DFT (r2SCAN) gives LaLuAl2O6 (No. 121) (+2% biaxial strain parallel to (001)) an energy difference ΔE with respect to the unstrained lattice of 8.418 meV atom⁻¹ and a mean in-plane stress σ_∥ (positive = tensile) of 6.233 GPa.
PET-MAD-S 1.6 (machine-learned potential) predicts that In7GaP4As4 (No. 25) (+1.6% (001) biaxial strain, out-of-plane dimension fixed) has an energy difference ΔE with respect to the unstrained lattice of 5.485 meV atom⁻¹ and a mean in-plane stress σ_∥ (positive = tensile) of 2.021 GPa.
DFT-PBE gives Mg2TlInH6 (P4/mmm) (+1.2% biaxial strain in the (100) plane) an energy difference ΔE with respect to the unstrained lattice of 0.667 meV atom⁻¹ and a mean in-plane stress σ_∥ (positive = tensile) of 0.817 GPa.
r²SCANh predicts that quartz-type GaPO4 (+1.5% [1-100]/[0001] shear strain) (remark: doubtful: it includes the strain energy of another functional's geometry) has an energy difference ΔE with respect to the unstrained lattice of 0.405 meV atom⁻¹.
DFT-PBE gives tetragonal PbTiO3 (No. 99) (+2.4% strain along [100], no Poisson relaxation) an energy difference ΔE with respect to the unstrained lattice of 3.769 meV atom⁻¹ and a σ (uniaxial, tension positive) of 3.861 GPa.
DFT-PBE predicts that zincblende HgSe (No. 216) (+3% biaxial strain parallel to (001)) has an energy difference ΔE with respect to the unstrained lattice of 5.724 meV atom⁻¹ and a mean in-plane stress σ_∥ (positive = tensile) of 0.989 GPa.
MACE-MPA-0 (machine-learned potential) predicts that HfVO4 (No. 113) (-1% biaxial strain parallel to (001)) has an energy difference ΔE with respect to the unstrained lattice of 2.334 meV atom⁻¹ and a mean in-plane stress σ_∥ (positive = tensile) of -3.255 GPa.
optB88-vdW predicts that CsRbClI (No. 99) (-3.6% (001) biaxial strain, out-of-plane dimension fixed) has an energy difference ΔE with respect to the unstrained lattice of 16.74 meV atom⁻¹ and a mean in-plane stress σ_∥ (positive = tensile) of -1.738 GPa.
SevenNet-0 (machine-learned potential) gives RuCo3Si4 (R3) (-0.5% uniaxial strain along [1-100]) an energy difference ΔE with respect to the unstrained lattice of 0.168 meV atom⁻¹ and a σ (uniaxial, tension positive) of -0.933 GPa.
DFT (LDA) gives boehmite (HAlO2) (No. 36) (+0.8% biaxial strain parallel to (010)) an energy difference ΔE with respect to the unstrained lattice of 1.272 meV atom⁻¹ and a mean in-plane stress σ_∥ (positive = tensile) of 3.284 GPa.
MACE-MPA-0 (machine-learned potential) gives WC-type MoC (+1% strain along [0001], no Poisson relaxation) an energy difference ΔE with respect to the unstrained lattice of 2.400 meV atom⁻¹ and a σ (uniaxial, tension positive) of 7.434 GPa.
non-SCC DFTB (tight binding) gives SiO2 (No. 15) (-1.5% [001] uniaxial strain) an energy difference ΔE with respect to the unstrained lattice of 0.366 meV atom⁻¹ and a σ (uniaxial, tension positive) of -0.541 GPa.
PET-OMAD-S (machine-learned potential) predicts that RbOH (No. 11) (+1.6% (001) biaxial strain, out-of-plane dimension fixed) has an energy difference ΔE with respect to the unstrained lattice of 1.447 meV atom⁻¹ and a mean in-plane stress σ_∥ (positive = tensile) of 0.841 GPa.
rigid-ion Morse (force field) gives Sn2GeSiO8 (No. 65) (-1.5% biaxial strain parallel to (010)) an energy difference ΔE with respect to the unstrained lattice of 10.24 meV atom⁻¹ and a mean in-plane stress σ_∥ (positive = tensile) of -10.90 GPa.
PBE+rVV10L gives marcasite-type RuTe2 (Pnnm) (+3.6% uniaxial strain along [100], other dimensions held) an energy difference ΔE with respect to the unstrained lattice of 15.01 meV atom⁻¹ and a σ (uniaxial, tension positive) of 5.703 GPa.
PET-MAD-S 1.6 (machine-learned potential) gives Ru2HgSi (No. 123) (+2.4% [110] uniaxial strain) an energy difference ΔE with respect to the unstrained lattice of 5.105 meV atom⁻¹ and a σ (uniaxial, tension positive) of 4.558 GPa.
MACE-MPA-0 (machine-learned potential) predicts that Rh3Si2 (No. 164) (+1.5% biaxial strain parallel to (10-10)) has an energy difference ΔE with respect to the unstrained lattice of 5.679 meV atom⁻¹ and a mean in-plane stress σ_∥ (positive = tensile) of 4.186 GPa.
CHGNet 0.3.0 (machine-learned potential) gives Ga3AsP2O12 (No. 5) (-1.6% biaxial strain parallel to (001)) an energy difference ΔE with respect to the unstrained lattice of 0.757 meV atom⁻¹ and a mean in-plane stress σ_∥ (positive = tensile) of -0.562 GPa.
rVV10 gives t-HfO2 (+0.5% biaxial strain parallel to (001)) an energy difference ΔE with respect to the unstrained lattice of 0.885 meV atom⁻¹ and a mean in-plane stress σ_∥ (positive = tensile) of 2.730 GPa.
PET-MAD-S 1.6 (machine-learned potential) gives InGa2AlAs4 (No. 6) (+0.8% [010] uniaxial strain) an energy difference ΔE with respect to the unstrained lattice of 0.491 meV atom⁻¹ and a σ (uniaxial, tension positive) of 0.775 GPa.
MACE-MPA-0 (machine-learned potential) gives NbP (No. 109) (-0.5% biaxial strain parallel to (001)) an energy difference ΔE with respect to the unstrained lattice of 0.987 meV atom⁻¹ and a mean in-plane stress σ_∥ (positive = tensile) of -2.054 GPa.
MACE-MPA-0 (machine-learned potential) gives HfWO4 (No. 123) (+0.75% [001] uniaxial strain) an energy difference ΔE with respect to the unstrained lattice of 0.912 meV atom⁻¹ and a σ (uniaxial, tension positive) of 3.595 GPa.
PET-MAD-S 1.6 (machine-learned potential) gives Ta2NbN3 (No. 174) (+1% biaxial strain parallel to (10-10)) an energy difference ΔE with respect to the unstrained lattice of 3.295 meV atom⁻¹ and a mean in-plane stress σ_∥ (positive = tensile) of 4.895 GPa.
PET-OMat-S (machine-learned potential) gives MnFe2Pt4Ni5 (No. 25) (-3% [100] uniaxial strain) an energy difference ΔE with respect to the unstrained lattice of 5.861 meV atom⁻¹ and a σ (uniaxial, tension positive) of -4.693 GPa.
GFN1-xTB (tight binding) gives ordered Ga0.75Al0.25As (No. 6) (-2% biaxial strain parallel to (001)) an energy difference ΔE with respect to the unstrained lattice of 8.038 meV atom⁻¹ and a mean in-plane stress σ_∥ (positive = tensile) of -2.862 GPa.
PBE+D3(BJ) gives CdCl2 (No. 166) (+2% biaxial strain parallel to (0001)) an energy difference ΔE with respect to the unstrained lattice of 3.914 meV atom⁻¹ and a mean in-plane stress σ_∥ (positive = tensile) of 1.224 GPa.
PET-MAD-S 1.6 (machine-learned potential) predicts that Ti8CN3 (C222) (+2% biaxial strain in the (001) plane) has an energy difference ΔE with respect to the unstrained lattice of 9.586 meV atom⁻¹ and a mean in-plane stress σ_∥ (positive = tensile) of 5.930 GPa.
GFN1-xTB (tight binding) gives alpha-Si3N4 (No. 159) (-1.5% strain along [11-20], no Poisson relaxation) an energy difference ΔE with respect to the unstrained lattice of 2.524 meV atom⁻¹ and a σ (uniaxial, tension positive) of -4.740 GPa.
PET-OMat-S (machine-learned potential) predicts that rocksalt NaCl (No. 225) (-1.5% [111] uniaxial strain) has an energy difference ΔE with respect to the unstrained lattice of 0.519 meV atom⁻¹ and a σ (uniaxial, tension positive) of -0.480 GPa.
PET-OMAD-S (machine-learned potential) predicts that PtPd (No. 141) (+1.2% [001]/[110] shear strain) has an energy difference ΔE with respect to the unstrained lattice of 0.491 meV atom⁻¹ and a τ_shear of 0.885 GPa.
MACE-MPA-0+D3(BJ) (machine-learned potential) predicts that ZrSnSe4 (No. 164) (+2.4% (0001) biaxial strain, out-of-plane dimension fixed) has an energy difference ΔE with respect to the unstrained lattice of 10.53 meV atom⁻¹ and a mean in-plane stress σ_∥ (positive = tensile) of 2.645 GPa.
MACE-MPA-0 (machine-learned potential) predicts that CoCu (No. 187) (+2.25% biaxial strain parallel to (10-10)) has an energy difference ΔE with respect to the unstrained lattice of 7.884 meV atom⁻¹ and a mean in-plane stress σ_∥ (positive = tensile) of 4.787 GPa.